r²SCAN ΔSCF on r²SCAN+rVV10 geometries run on silanol-terminated SiO2 (α-cristobalite, (101) face) with 4.9 single ≡Si–OH sites per nm², C atom (in C7H11Ru; bonded to 2 H, C and Ru; one of 2 alike) of the adsorbed product of the step O-H* + Ru(EtCp)(dmpd) → O-Ru(dmpd)* + EtCpH (dmpd = 2,4-dimethylpentadienyl), surface coverage 0.61 nm⁻² (remark: not checked against measurements; the product may have lower forms) finished: core-level C 1s binding-energy shift (relative to C bonded to 2 H, C and Ru in gaseous Ru(EtCp)(dmpd)) = 0.65 eV, initial-state part of the C 1s shift (relative to C bonded to 2 H, C and Ru in gaseous Ru(EtCp)(dmpd)) = 0.97 eV, final-state (screening) part of the C 1s shift (relative to C bonded to 2 H, C and Ru in gaseous Ru(EtCp)(dmpd)) = -0.32 eV